{"compound": "ordered CuIn0.5Ga0.5O2", "space_group": "Pnnm", "method": "PBE", "enthalpy of formation [eV/atom]": -1.2}
{"compound": "dhcp cobalt metal", "system": "(0001)-oriented surface, 13.9 Å film", "method": "PBEsol", "net magnetic moment μ [μB/atom]": 1.6}
{"compound": "HfSn2STe5", "system": "2D form", "method": "PBEsol", "average nearest-neighbour interatomic distance [angstrom]": 2.771, "thickness d from the bottommost to the topmost atom [angstrom]": 3.949, "unit-cell edge length a [angstrom]": 3.846, "b [angstrom]": 21.23, "mean Te–neighbor distance (3 nearest neighbors) [angstrom]": 2.927}
{"compound": "platinum", "space_group": "Fm-3m", "system": "(001)-oriented surface, 5.9 Å film", "method": "r2SCAN+SOC", "near-Fermi-level density of states (DOS, window half-width ≈ 0.2 eV) [states/eV per atom]": 1.661}
{"compound": "MgSiO3", "space_group": "C2/m", "system": "(100) surface, 15.6 Å film", "method": "HSE06@PBE", "VBM depth below vacuum [eV]": 8.0}
{"compound": "B2 ScAl", "space_group": "Pm-3m", "system": "(110) surface, 16.6 Å film", "method": "RPBE", "remark": "doubtful: it includes the strain energy of another functional's geometry", "surface energy σ [J/m²]": 1.1}
{"compound": "yttrium nickel borocarbide", "space_group": "I4/mmm", "system": "(100)-oriented surface, 5.3 Å film", "method": "PBE", "average nearest-neighbour interatomic distance [angstrom]": 1.833, "height difference between the highest and lowest nuclei in the film [angstrom]": 3.742, "shortest interatomic distance [angstrom]": 1.451}
{"compound": "potassium iodide", "space_group": "Fm-3m", "system": "(001)-oriented surface, 14.4 Å film", "method": "PBE", "calculated bandgap energy [eV]": 3.9, "experiment": "bulk KI (Fm-3m): band gap = 6.3 eV (direct)"}